Vac_{Ga} in gallium(III) antimonide (in its lowest form at each charge) was studied in HSE (remark: not checked against measurements), where its P_min (q = -2, EF at VBM), lowest principal value of the elastic dipole tensor Pij (P > 0 for expansion) equals -11.8 eV, its P2 (principal elastic dipole components ordered P1 ≤ P2 ≤ P3, positive = expansive), q = -2, EF = E_VBM equals -5.2 eV and its P1 in the -2 charge state for EF = Ev (elastic dipole principal values ordered P1 ≥ P2 ≥ P3, positive for dilatation of the crystal) equals -5.2 eV.